First-principles data

CrIr2V3O12 (space group #44)
functional: r²SCAN+U
ΔEf: -1.91 eV per atom